First-principles data

r²SCAN gives NH4CsF2 (space group Pnma) an elastic tensor component C44 of 10.1 GPa, an elastic tensor component C55 of 7.2 GPa and an elastic tensor component C66 of 7.3 GPa.
r²SCAN+rVV10 predicts that CoPtTe₄ (space group P2/m) has an elastic tensor component C46 of -10.9 GPa.
r²SCAN+rVV10 gives Ca₃Rh₂Bi₄ (space group C2/m) an elastic tensor component C46 of 6.4 GPa.
r²SCAN predicts that YMgPt2Ga4 (space group Amm2) has an elastic tensor component C44 of 35.1 GPa, an elastic tensor component C55 of 57.6 GPa and an elastic tensor component C66 of 75.6 GPa.
r²SCAN predicts that double perovskite LiNd₂IrO₆ has an elastic tensor component C46 of 4.6 GPa.
r²SCAN+rVV10 predicts that 1T-TiS₂ has an elastic tensor component C11 of 157 GPa, an elastic tensor component C12 of 32.3 GPa, an elastic tensor component C13 of 9.9 GPa, an elastic tensor component C33 of 42.2 GPa, an elastic tensor component C44 of 13.9 GPa and an elastic tensor component C14 of -3.4 GPa.
r²SCAN predicts that La₂Ir₂In (space group C2/c) has an elastic tensor component C11 of 121 GPa, an elastic tensor component C12 of 80.0 GPa, an elastic tensor component C13 of 78.0 GPa, an elastic tensor component C22 of 125 GPa, an elastic tensor component C23 of 73.8 GPa and an elastic tensor component C33 of 131 GPa.
r²SCAN+rVV10 predicts that I (space group Immm) has an elastic tensor component C44 of 6.1 GPa, an elastic tensor component C55 of 6.2 GPa and an elastic tensor component C66 of 4.8 GPa.